{"formula": "GeTeCl", "sg": "P-1", "xc": "r²SCAN+rVV10", "⟨V_Bader⟩(Ge) [Å3]": 21.6, "⟨V_Bader⟩(Te) [Å3]": 34.7, "⟨V_Bader⟩(Cl) [Å3]": 29.2}
{"formula": "Cu2Au2Si", "sg": "Fmm2", "xc": "r2SCAN meta-GGA", "average net Bader charge per Cu atom [e]": 0.20, "average net Bader charge per Au atom [e]": -0.48, "average net Bader charge per Si atom [e]": 0.56}
{"formula": "KPu2F6", "sg": "I4/mmm", "xc": "r²SCAN+U", "magnitude of the Pu spin magnetic moment with spin-orbit coupling [μ_B]": 4.67, "net μ_spin (SOC) [μB per formula unit]": 10.73}
{"formula": "PuTc4As2", "sg": "Cmmm", "xc": "r2SCAN meta-GGA", "average net Bader charge per Pu atom [e]": 1.42, "average net Bader charge per Tc atom [e]": 0.03, "average net Bader charge per As atom [e]": -0.78}